We ran PBE0-D3(BJ)//ωB97X-D3(BJ) on the gas-phase dissociative electron attachment e⁻ + AlMe2(SiCl3) → AlMe2⁻ + SiCl3 (remark: not checked against measurements) and found that its reaction threshold energy from thermochemistry at 0 K is 2.30 eV.

When the gas-phase ion-pair process e⁻ + BCl(OH) → BCl⁺ + OH⁻ + e⁻ is calculated with PBE0-D3(BJ)//ωB97X-D3(BJ) (remark: not checked against measurements), the reaction threshold energy from thermochemistry at 0 K is 12.96 eV.

When the gas-phase dissociative electron attachment e⁻ + SiCpMe2 → SiCpMe + CH3⁻ is calculated with ωB97M-V//ωB97X-D3(BJ) (remark: not checked against measurements), the reaction threshold energy from thermochemistry at 0 K is 1.96 eV.

When the gas-phase dissociative electron attachment e⁻ + IrMeF → IrF⁻ + CH3 is calculated with CCSD(T)//ωB97X-D3(BJ) (remark: not checked against measurements; a ground state's spin is unsure), the reaction threshold energy from thermochemistry at 0 K is 1.00 eV.